{"compound": "Sc6RuPt5", "space_group": "No. 65", "method": "r2SCAN", "states at the Fermi level [per eV per atom]": 0.54}